Simulation summary

bilayer of GaSe-type GaInS2 (S-Ga-In-S from the bottom) on HfSe2 in AbC AccA stacking, sites labeled bottom to top, uppercase for anions and lowercase for cations, strained to the same lattice parameter
functional: LDA
remark: not checked against measurements
vdW gap d_vdW (atomic plane to atomic plane): 2.936 Å
electrostatic potential jump from the vacuum below to the vacuum above: -344.4 mV
interlayer shear phonon frequency with the layers treated as rigid: 15.6 cm-1
interlayer breathing mode of rigid layers: 30.3 cm-1

bilayer of GaSe-type In2SSe (S-In-In-Se from the bottom) in AbbA CbbC stacking, stacking sequence read from the bottom up, capital letters denote anions
functional: r²SCAN+rVV10
vdW gap d_vdW (atomic plane to atomic plane): 3.052 Å
interlayer shear phonon frequency with the layers treated as rigid: 13.8 cm-1
interlayer breathing mode of rigid layers: 23.2 cm-1

bilayer of GaSe-type Ga2SSe (S-Ga-Ga-Se from the bottom) on GaS in AbbA BccB stacking, sites labeled bottom to top, uppercase for anions and lowercase for cations, strained to the same lattice parameter
functional: LDA
remark: not checked against measurements
vdW gap d_vdW (atomic plane to atomic plane): 2.995 Å
electrostatic potential jump from the vacuum below to the vacuum above: 190.3 mV
interlayer shear phonon frequency with the layers treated as rigid: 16.6 cm-1
interlayer breathing mode of rigid layers: 28.6 cm-1

parallel bilayer of GaSe-type AlSe in AbbA BccB stacking, stacking sequence read from the bottom up, capital letters denote anions
functional: LDA
remark: not checked against measurements
vdW gap d_vdW (atomic plane to atomic plane): 3.174 Å
electrostatic potential jump from the vacuum below to the vacuum above: -1.4 mV
interlayer shear phonon frequency with the layers treated as rigid: 15.1 cm-1
interlayer breathing mode of rigid layers: 28.9 cm-1
electrostatic potential offset Δφ of the upper layer relative to the lower (averaged over atomic positions): -3.3 mV

vertically stacked bilayer of SnSSe over GaSe (SnSSe ordered Se-Sn-S from below) in AbbA BaC stacking, sites labeled bottom to top, uppercase for anions and lowercase for cations, strained to the same lattice parameter
functional: optB86b-vdW
remark: not checked against measurements; sensitive to the choice of valence shells
vdW gap d_vdW (atomic plane to atomic plane): 3.160 Å

a bilayer of SnSSe (S-Sn-Se from the bottom) on SnSe2 in AbC AbC stacking, sites lettered from the bottom, anions in capitals, strained to a common lattice
functional: optB86b-vdW
remark: not checked against measurements; sensitive to the choice of valence shells
vdW gap d_vdW (atomic plane to atomic plane): 2.865 Å

bilayer ZnCl2 with CdI2-type layers in parallel AbC AbC registry, stacking sequence read from the bottom up, capital letters denote anions
functional: LDA
remark: not checked against measurements
vdW gap d_vdW (atomic plane to atomic plane): 2.992 Å
interlayer shear phonon frequency with the layers treated as rigid: 16.6 cm-1
interlayer breathing mode of rigid layers: 34.7 cm-1

bilayer of α-In2Se3-type Al2Te3 (fourfold side up) on α-In2Se3-type Al2Te3 (fourfold side down) in AbBcA BcAaB stacking, stacking sequence read from the bottom up, capital letters denote anions
functional: r²SCAN+rVV10
remark: not checked against measurements
vdW gap d_vdW (atomic plane to atomic plane): 3.502 Å
interlayer shear phonon frequency with the layers treated as rigid: 11.9 cm-1
interlayer breathing mode of rigid layers: 19.8 cm-1

bilayer of GaSe-type GaInS2 (S-Ga-In-S from the bottom) on PtSe2 in AbC AccA stacking, sites labeled bottom to top, uppercase for anions and lowercase for cations, strained to the same lattice parameter
functional: r²SCAN+rVV10
remark: not checked against measurements
vdW gap d_vdW (atomic plane to atomic plane): 3.108 Å
electrostatic potential jump from the vacuum below to the vacuum above: -277.1 mV
interlayer shear phonon frequency with the layers treated as rigid: 15.3 cm-1
interlayer breathing mode of rigid layers: 25.2 cm-1
interlayer electron transfer (bottom to top): -4.08 ×10¹² cm⁻²

parallel bilayer of H-WTe2 on PtS2 in AbC AbA stacking, sites labeled bottom to top, uppercase for anions and lowercase for cations, strained to the same lattice parameter
functional: r²SCAN+rVV10
remark: not checked against measurements
vdW gap d_vdW (atomic plane to atomic plane): 3.261 Å
electrostatic potential jump from the vacuum below to the vacuum above: 338.2 mV
interlayer shear phonon frequency with the layers treated as rigid: 13.9 cm-1
interlayer breathing mode of rigid layers: 22.7 cm-1
interlayer electron transfer (bottom to top): -10.32 ×10¹² cm⁻²

antiparallel bilayer of GaSe-type AlS on PtS2 in AbC AccA stacking, sites labeled bottom to top, uppercase for anions and lowercase for cations, strained to the same lattice parameter
functional: rev-vdW-DF2
remark: not checked against measurements
vdW gap d_vdW (atomic plane to atomic plane): 2.998 Å
electrostatic potential jump from the vacuum below to the vacuum above: 254.1 mV
interlayer shear phonon frequency with the layers treated as rigid: 21.6 cm-1
interlayer breathing mode of rigid layers: 35.0 cm-1

pair of In2S3 monolayers isostructural with α-In2Se3 and stacked as AbBcA (lower, fourfold side down) and BaCcB (upper, fourfold side up), biaxial strain ε = -2%, site order: bottom to top, uppercase = anion
functional: rev-vdW-DF2
remark: not checked against measurements; a layer's own planes slip at some shifts, so it may keep its form only by symmetry
vdW gap d_vdW (atomic plane to atomic plane): 2.937 Å
electrostatic potential jump from the vacuum below to the vacuum above: 13.2 mV
interlayer shear phonon frequency with the layers treated as rigid: 14.5 cm-1
interlayer breathing mode of rigid layers: 25.4 cm-1
electrostatic potential offset Δφ of the upper layer relative to the lower (averaged over atomic positions): 12.8 mV

bilayer of WSiGeN4 (N-Ge-N-W-N-Si-N from the bottom) on WSiGeN4 (N-Si-N-W-N-Ge-N from the bottom) in AbBcBbA BaAcAaB stacking, stacking sequence read from the bottom up, capital letters denote anions
functional: rev-vdW-DF2
remark: not checked against measurements
vdW gap d_vdW (atomic plane to atomic plane): 2.829 Å
interlayer shear phonon frequency with the layers treated as rigid: 17.7 cm-1
interlayer breathing mode of rigid layers: 26.5 cm-1

a parallel bilayer of MgCl2 in AbC AbC stacking, sites lettered from the bottom, anions in capitals
functional: r²SCAN+rVV10
vdW gap d_vdW (atomic plane to atomic plane): 3.123 Å
interlayer shear phonon frequency with the layers treated as rigid: 19.8 cm-1
interlayer breathing mode of rigid layers: 41.7 cm-1

HfSSe (Se-Hf-S from the bottom) on SnS2 bilayer in AbC AbC stacking, sites labeled bottom to top, uppercase for anions and lowercase for cations, strained to the same lattice parameter
functional: r²SCAN+rVV10
remark: not checked against measurements
vdW gap d_vdW (atomic plane to atomic plane): 3.080 Å
electrostatic potential jump from the vacuum below to the vacuum above: 62.3 mV
interlayer shear phonon frequency with the layers treated as rigid: 17.3 cm-1
interlayer breathing mode of rigid layers: 30.3 cm-1
interlayer electron transfer (bottom to top): -1.45 ×10¹² cm⁻²

bilayer of GaSe-type Ga2SSe (Se-Ga-Ga-S from the bottom) on PtSe2 in AbC AbbA stacking, sites labeled bottom to top, uppercase for anions and lowercase for cations, strained to the same lattice parameter
functional: r²SCAN+rVV10
remark: not checked against measurements
vdW gap d_vdW (atomic plane to atomic plane): 3.203 Å
electrostatic potential jump from the vacuum below to the vacuum above: -37.2 mV
interlayer shear phonon frequency with the layers treated as rigid: 13.8 cm-1
interlayer breathing mode of rigid layers: 23.3 cm-1
interlayer electron transfer (bottom to top): -5.03 ×10¹² cm⁻²